DFT results

With transition-state theory on rev-vdW-DF2//r2SCAN+rVV10, we obtain for the reaction N-H* + Ru(tmm)(CO)3 → N-Ru(CO)3(tmm·H)* (Ru(tmm)(CO)3 = tricarbonyl(trimethylenemethane)ruthenium) at a full inhibitor layer of acetic acid (bound by AcOH + NH2* → C2H3O2* + NH3; 4.3 per nm²) on amorphous Si3N4 film surface with NH2 and NH site densities of 4.3 and 4.3 nm⁻², respectively (1.16 nm² slab cell, gas phase at 10 Pa) (remark: not checked against measurements; its edge-sharing tetrahedra may be unusually reactive; one patch of a glass that a learned potential made; other bonds change too; the product can fall back, so it assumes a further step that takes 1 s; the slab has a lower form; with estimated vibrations) a lg(r_net / s⁻¹) per site, competing pathways excluded, T = 150 °C of -27.4, a lg(r_net / s⁻¹) per site, competing pathways excluded, T = 250 °C of -24.8 and a lg(r_net / s⁻¹) per site, competing pathways excluded, T = 350 °C of -22.9.

With HSE06 + Boltzmann transport with a constant mean free path, we obtain for Td-IrNbTe4 (r2SCAN-relaxed structure, a < b < c) (remark: the same calculation in r2SCAN missed its lab check; without dispersion, so weakly bound layers or chains may lie too far apart; its Fermi surface is small, so slight doping could change this greatly; this method found a gap on its coarse mesh, which may be false; so anisotropic that a polycrystal's value can lie far from the mean) an apparent carrier conc. n_Hall at 295 K (from magnitude of avg. R_H) of 0.0382 ×10²² cm⁻³ and a Hall mobility per nm of mean free path at 295 K of 4.40 cm²/(V s).

Calculations on an O atom (neighbours Ga at 1.87 Å (which has 4 O), Ga at 1.91 Å (4 O), Ga at 1.94 Å (4 O); 2.06 Å from the defect) at an O vacancy (charge +2; the missing O was bonded to 3 Ga; nearest metals Ga at 1.9 Å, Ga at 2.0 Å, Ga at 2.1 Å, Ga at 2.7 Å and Ga at 2.9 Å) in amorphous Ga2O3 (1 eV broadening, energy scale calibrated to ZnO's measured peak) with LAK with a full core hole on r2SCAN geometries (remark: such values missed their lab check; a learned potential made the glass) yield an oxygen K-edge photoabsorption onset (defined by σ reaching 0.25 Mb) of 532.73 eV, a normalized first moment of the O K-edge XAS spectrum over 528–548 eV of 538.60 eV, an O K-edge XAS peak position (1st of 2 peaks) of 534.0 eV and an O K-edge NEXAFS peak energy (2nd peak out of 2) of 537.2 eV.

With ωB97X-D3(BJ), we obtain for the saddle point for the gas-phase MoO2Cl2 + Al(C2H5)3 → MoO2(C2H5)Cl + Al(C2H5)2Cl ligand-exchange reaction (singlet-state reaction) a length of the developing aluminum–chlorine bond of 4.30 Å and a Mayer bond order of the forming Al-Cl bond of 0.00.

Calculations on the Σ31 (651)[-111] symmetric tilt grain boundary in CsCl-type NiAl with r²SCAN (remark: a lower structure may exist; may depend on the cell's size) yield a distance from the centre of the largest interstitial void to the nearest atomic nucleus of 1.87 Å.

With CCSD(T)//ωB97X-D3(BJ), we obtain for the reaction HfFCl2(g) → HfFCl(g) + Cl(g) (remark: not checked against measurements; spin-contaminated) an energy required to break the bond at T = 0 K of 5.10 eV.

Calculations on gaseous HfF3(NH2) (name: amidotrifluorohafnium) with CCSD(T)//ωB97X-D3(BJ) (remark: not checked against measurements) yield an IP_vert of 10.65 eV, an IP_ad of 9.97 eV, an adiabatic electron affinity of 0.14 eV and a VDE (anion) of 1.67 eV.

With r²SCAN, we obtain for an H atom (of a hydroxyl; nearest O at 0.974 and 2.52 Å; its O has Ga at 1.93 Å (which has 4 O), Zn at 2.01 Å (5 O), In at 2.30 Å (6 O)) at interstitial H (charge -1; as a hydroxyl; nearest metals Ga at 2.3 Å, Zn at 2.5 Å, In at 2.7 Å, In at 2.8 Å and Zn at 2.8 Å) in amorphous InGaZnO_x (In/Ga/Zn molar ratio 2/1/1) (remark: such values missed their lab check, which had only other elements; a learned potential made the glass; it may ionize in a larger cell; metals trap two of the electrons, and in HSE06 such forms are almost never as stable as charge +1; includes a lasting rearrangement of the glass) a C_Q (e²qQ/h) of ²H of 0.277 MHz and an EFG asymmetry parameter η of 0.04.

Calculations on an O vacancy in the near-interface region of SiO2 on polar-face GaN (4.8 Å deep in a-SiO2 on N-face GaN (000-1), interface 2, 2 Si neighbours) with HISS (remark: one site in one model; a metastable level in HSE06; the same calculation in HSE06 missed its lab check) yield a thermodynamic charge transition level ε(+1/0) referenced to the GaN valence band maximum of 1.38 eV.

Calculations on the complex formed by interstitial oxygen and aluminum at the zinc position in ZnGaInO4 (No. 10) (Ga and Zn ordered in rows, charge +1, C1 symmetry, atom: the defect's Al, with 5 O as neighbours) with r²SCAN yield an Einstein frequency along the stiffest axis (all other atoms fixed) of 488 cm⁻¹, an Einstein-oscillator wavenumber ν̃_E for one atom vibrating along its second-stiffest axis in an otherwise rigid lattice of 476 cm⁻¹ and a single-atom vibrational frequency in the softest direction with all other atoms frozen of 459 cm⁻¹.

Calculations on the reaction Mo(NH2)(CO)5* → Mo(CO)5* + NH2* on Mo/N-terminated β-Mo2N(001) with harmonic transition-state theory on RPBE//rev-vdW-DF2 yield a lg(k_fwd/s⁻¹) at 200 °C of 7.6, a lg(k_fwd/s⁻¹) at 300 °C of 8.7, a lg(k_fwd/s⁻¹) at 400 °C of 9.5 and a log10(k_rev/s⁻¹) at 300 °C, per site at unit coverages of -2.0.

Calculations on BrF4⁺ formation from gas-phase BrF5 (e⁻ + BrF5 → BrF4⁺ + F + 2e⁻) with CCSD(T)//ωB97X-D3(BJ) (remark: not checked against measurements) yield a 0 K thermochemical threshold energy of 13.18 eV.

With rev-vdW-DF2, we obtain for CH2CHCH adsorbed on O-precovered Rh(111) with 9.9 O atoms per nm² (periodic surface cell of 1.01 square nanometres) (remark: the layer rearranges into a higher form than its reference, and a lower one may exist; the search may have missed a lower arrangement of the layer) a sum of net atomic Bader charges over the adsorbate of 0.06 e, an adsorbate-induced work function change of -0.80 eV and a highest unscaled harmonic adsorbate frequency ω_max of 3135 cm⁻¹.

With spin-polarized r2SCAN+rVV10 on geometries relaxed without spin, we obtain for a shorted capacitor of polar (Pca21) Hf0.5Zr0.5O2 (001) between W(001) electrodes (8 cation planes thick, ordered alloy, bcc W strained to fit the film, abrupt single-domain model, polarization counted from cubic fluorite) (remark: the same calculation in HSE06 missed its lab check; the electrode is strained by up to 5.2%) an electron barrier height for polarization directed away from the interface of 1.41 eV, a φ_Bn at the interface where P points from the film into the electrode of 1.62 eV, a hole barrier Φ_h at the interface with negative bound polarization charge of 3.19 eV and a φ_Bp at the interface where P points from the film into the electrode of 2.98 eV.

Calculations on a Si atom (bonded to 4 O at 1.63 to 1.64 Å; 5.4 Å into the amorphous SiO2 from the electrode's outer plane) in a stack of Ru(0001)/a-SiO2/Ru(0001) (+1.1 O/nm²) with LAK ΔSCF on r2SCAN geometries (remark: atoms' shifts narrowly missed their lab check; one small model of the interface; the shift's zero is unsure by a few tenths of an eV; the frozen core made Si's shifts 12% too large in test molecules) yield a core-level shift (CLS) of Si 2p from its mean binding energy in amorphous SiO2 between 3 and 5.5 Å from the metal of 0.29 eV.

Calculations on HF adsorbed on hydroxylated tetragonal SrTiO3(001), SrO-ended, with 3.3 OH that bridge two Sr and 3.3 lattice OH per nm² (coverage 0.83 per nm², reacted: split into F (on Sr) and H (on O), 1 F-H bond opened) with r2SCAN+rVV10 (remark: the real surface's reconstruction is left out; the surface is metastable, as it has a lower form) yield a non-local dispersion part of the adsorption energy of -0.09 eV.

With r2SCAN+rVV10, we obtain for the reaction [C5H9O2]* + HfCp(NMe2)3 → NMe2* + [C5H9O2]Hf(C5H5)(NMe2)2* (HfCp(NMe2)3 = (cyclopentadienyl)tris(dimethylamido)hafnium) at a full inhibitor layer of pivalic acid (bound by tBuCOOH → C5H9O2* + ½ H2; 3.4 per nm²), less one molecule per cell, on bare (111) face of copper (1.48 nm² periodic slab model) a transition-state Hf–O distance (reacting atoms) of 2.08 Å, a transition-state Hf–N distance (reacting atoms) of 3.42 Å and a transition-state N–Cu distance (reacting atoms) of 1.94 Å.

Calculations on the tetragonal P42/nmc phase of ZrO2 with Gd (6.25% of cation sites) and Si (3.12% of cation sites), charge-balanced by vacancies on 1.56% of the O sublattice (stress-free, Zr29Gd2SiO63 SQS supercell, one configuration) with PBEsol (remark: the same calculation in r2SCAN+rVV10 missed its lab check) yield a tr(ε^S)/3 (static, relative) of 36.2, a minimum principal value of the static relative permittivity tensor at fixed strain of 23.6, an intermediate principal static dielectric constant (strain-clamped) of 41.9 and a highest principal static k value at fixed strain of 43.2.

With optB88-vdW//rev-vdW-DF2, we obtain for scission of surface-bound RuO(C2H5)F3 into surface-bound RuOF3 and C2H5 on Ru(0001) (remark: this method puts whole depositions too far uphill) a reaction energy for separately adsorbed reactants and products of -0.14 eV.

With transition-state theory on r2SCAN+rVV10, we obtain for isopropanol adsorbed on bare (110) face of tungsten (1.13 nm² periodic slab model) an Arrhenius desorption activation energy of the intact molecule at 250 °C of 1.12 eV, a log10 A (s⁻¹), molecular desorption, 250 °C of 16.3, a log10 of the molecular desorption rate constant in s⁻¹ at 150 °C of 3.0, a log10 of the molecular desorption rate constant in s⁻¹ at 250 °C of 5.5, a log10 of the molecular desorption rate constant in s⁻¹ at 350 °C of 7.2 and a log10 of the molecular desorption rate constant in s⁻¹ at 450 °C of 8.5.

With HSE06, we obtain for interstitial Pt in wurtzite GaN (P63mc) (net spin 0 μB at charge +2 and 1 μB at charge +1) (remark: such values missed their lab check) an E_rel (q = +2, from the q = +1 geometry) of 1.08 eV, a Huang-Rhys parameter for charge state +2, from the relaxed geometry of charge state +1 of 52, an accepting-mode phonon energy ħΩ for charge state +2, along the +2/+1 configuration coordinate of 18 meV, an E_rel (q = +1, from the q = +2 geometry) of 0.73 eV, a Huang-Rhys parameter for charge state +1, from the relaxed geometry of charge state +2 of 43 and an accepting-mode phonon energy ħΩ for charge state +1, along the +2/+1 configuration coordinate of 14 meV.

With PBEsol, we obtain for interstitial N at the Σ5 (210)[001] symmetric tilt grain boundary in fluorite NiSi2 (one solute atom per 1.30 nm²) (remark: not checked against measurements) a segregation energy at the most stable site, relative to an interstitial site in bulk NiSi2 (negative = favourable) of -2.44 eV.

With r2SCAN+rVV10, we obtain for lead-doped TiO2 anatase with interstitial hydrogen (1 Pb in place of Ti and 2 H_int in 8 formula units) (lowest-energy configuration found, zero stress, space group P2) (remark: not checked against measurements) an oxygen character of the valence-band-edge states of 0.73, a lead character of the valence-band-edge states of 0.22 and a Ti contribution to the conduction band minimum of 0.97.

With r2SCAN+rVV10, we obtain for zinc blende AlN doped with 12.5% Sc on the cation sites (stress-free, Al42Sc6N48 SQS supercell, one configuration) (remark: the same calculation in HSE06 missed its lab check) a calculated band gap (counting any defect levels) of 3.72 eV.